## Mg3Cd4SeTe6 (Cm, monoclinic), -2% biaxial strain in the (001) plane
PBEsol+D3 results
strain energy: 3.357 meV per atom
mean in-plane stress (negative in compression): -0.894 GPa

## HfSe2, freestanding sheet, -0.5% biaxial strain in its plane
r2SCAN+SOC results
strain energy: 0.717 meV per atom
avg. in-plane σ_2D (tension > 0): -0.596 N/m

## Fe2PtNi9 (P4/mmm, tetragonal), +1.5% biaxial strain in the (100) plane
EAM (force field) results
strain energy: 2.469 meV per atom
mean in-plane stress (negative in compression): 2.232 GPa

## PdNiAg2 (Pmmm), +1.6% biaxial strain in the (010) plane
EAM (force field) results
strain energy: 2.440 meV per atom
mean in-plane stress (negative in compression): 1.530 GPa

## GeSn2N4 (P21/m, monoclinic), -1.5% uniaxial strain along [001]
PBEsol results
strain energy: 1.268 meV per atom
tension-positive uniaxial stress: -1.585 GPa

## RuCoNi2Si8 (P2/m, monoclinic), -1.5% biaxial strain in the (001) plane
PET-OMat-S (machine-learned potential) results
strain energy: 3.758 meV per atom
mean in-plane stress (negative in compression): -2.757 GPa

## TiTaC2 (Pmmn), +3% shear strain between [001] and [100]
PET-MAD-S 1.6 (machine-learned potential) results
strain energy: 6.833 meV per atom
shear stress τ: 6.992 GPa

## Mo3InSe3 (P63/m, hexagonal), -3% biaxial strain in the (0001) plane
PBEsol results
strain energy: 7.787 meV per atom
mean in-plane stress (negative in compression): -1.831 GPa

## BiSb3Te6 (Cm, monoclinic), +2.4% biaxial strain in the (100) plane
PBE+D3(BJ) results
strain energy: 7.465 meV per atom
mean in-plane stress (negative in compression): 1.516 GPa

## Nb2CN (C2/m, monoclinic), -4.5% biaxial strain in the (001) plane, other dimensions held
PET-OMat-S (machine-learned potential) results
strain energy: 115.2 meV per atom
mean in-plane stress (negative in compression): -41.13 GPa

## YMnCo (Imma), +2% biaxial strain in the (001) plane
MACE-MPA-0 (machine-learned potential) results
strain energy: 3.220 meV per atom
mean in-plane stress (negative in compression): 1.580 GPa

## antifluorite Mg2Pb, +1% uniaxial strain along [110]
r2SCAN+D3(BJ) results
strain energy: 0.617 meV per atom
tension-positive uniaxial stress: 0.716 GPa

## cubic spinel CdIn2O4, +1.5% biaxial strain in the (001) plane, other dimensions held
PBEsol results
strain energy: 4.465 meV per atom
mean in-plane stress (negative in compression): 4.242 GPa

## GeTaVS6, freestanding sheet, +6% uniaxial strain in its plane, at right angles to a shortest lattice vector
PBE results
strain energy: 23.52 meV per atom
uniaxial stress (tension positive): 3.448 N/m

## HfMoCo2Si2 (Pmc21, orthorhombic), -1.5% biaxial strain in the (001) plane
PET-MAD-S 1.6 (machine-learned potential) results
strain energy: 6.887 meV per atom
mean in-plane stress (negative in compression): -5.650 GPa

## NaTlSb2Se4 (C2/m), +2% uniaxial strain along [001]
PBE results
strain energy: 1.406 meV per atom
tension-positive uniaxial stress: 0.771 GPa

## Li2NiIn (F-43m), -1.2% biaxial strain in the (111) plane
SevenNet-0 (machine-learned potential) results
strain energy: 1.153 meV per atom
mean in-plane stress (negative in compression): -0.985 GPa

## LuGaO3 (P63/mmc), -3.6% uniaxial strain along [1-100], other dimensions held
MACE-MPA-0+D3(BJ) (machine-learned potential) results
strain energy: 12.39 meV per atom
tension-positive uniaxial stress: -9.468 GPa

## chalcopyrite CuAlTe2, +2.4% uniaxial strain along [110], other dimensions held
PBEsol results
strain energy: 4.476 meV per atom
tension-positive uniaxial stress: 2.157 GPa

## ScTlMo2O8 (P-3m1, trigonal), +2.4% uniaxial strain along [0001], other dimensions held
PBEsol results
strain energy: 0.656 meV per atom
tension-positive uniaxial stress: 0.788 GPa

## Ti3GeO8 (Cm, monoclinic), +3% biaxial strain in the (100) plane
PET-OMat-S+D3(BJ) (machine-learned potential) results
strain energy: 17.32 meV per atom
mean in-plane stress (negative in compression): 7.845 GPa

## TaMoS4, freestanding sheet, +4.5% biaxial strain in its plane
MACE-MPA-0 (machine-learned potential) results
strain energy: 50.61 meV per atom
avg. in-plane σ_2D (tension > 0): 5.403 N/m

## IrRh (P4/mmm), -2.25% biaxial strain in the (001) plane
PET-OMAD-S (machine-learned potential) results
strain energy: 28.88 meV per atom
mean in-plane stress (negative in compression): -14.89 GPa

## CuGaW2O8 (P2, monoclinic), -3% biaxial strain in the (001) plane
PET-MAD-S 1.6+D3(BJ) (machine-learned potential) results
strain energy: 15.88 meV per atom
mean in-plane stress (negative in compression): -8.539 GPa

## Ta2O5 (Cmmm, orthorhombic), +2% uniaxial strain along [010]
LDA results
strain energy: 4.806 meV per atom
tension-positive uniaxial stress: 5.470 GPa

## YSc6N7 (C2/m, monoclinic), +2% biaxial strain in the (010) plane
TPSS results
strain energy: 11.77 meV per atom
mean in-plane stress (negative in compression): 8.511 GPa

## In7GaTe4Se4 (Pm), +2% uniaxial strain along [100], other dimensions held
r2SCAN+D3(BJ) results
strain energy: 2.348 meV per atom
tension-positive uniaxial stress: 1.203 GPa

## HfTi3N4 (C2/m, monoclinic), -2.4% biaxial strain in the (100) plane
SevenNet-0 (machine-learned potential) results
strain energy: 12.94 meV per atom
mean in-plane stress (negative in compression): -8.693 GPa

## In2GaP2Sb (P3m1, trigonal), +1.5% shear strain between [0001] and [11-20]
PBEsol results
strain energy: 0.472 meV per atom
shear stress τ: 0.381 GPa

## Co3PdB2 (Fmm2, orthorhombic), +3% uniaxial strain along [001]
PET-OMat-S (machine-learned potential) results
strain energy: 5.780 meV per atom
tension-positive uniaxial stress: 6.257 GPa

## BaCaSb4 (Pm, monoclinic), +1.6% biaxial strain in the (001) plane, other dimensions held
PBEsol results
strain energy: 4.165 meV per atom
mean in-plane stress (negative in compression): 1.302 GPa

## Nb2WTiO8 (Pm), +1.6% biaxial strain in the (001) plane
PBE results
remark: doubtful
strain energy: 4.717 meV per atom